{"compound": "VPt3Te8", "space_group": "P-3m1", "method": "vdW-DF-cx", "DOS within ~0.4 eV of E_F [states/eV per atom]": 0.544, "spin polarization near the Fermi level [%]": 38.91, "maximum atom-resolved spin moment [μB]": 1.874}
{"compound": "K4Cu2PSb", "space_group": "Amm2, No. 38", "system": "Ba on the K site (site 1 of 2), 1 of 16 replaced", "method": "DFT (r2SCAN)", "cell parameter a [Å]": 6.074, "unit-cell parameter b [Å]": 10.22, "c [Å]": 7.573, "average distance from the dopant site to its 15 nearest neighbors [Å]": 3.743, "atomic volume change ΔΩ/Ω_0 [%]": -0.439}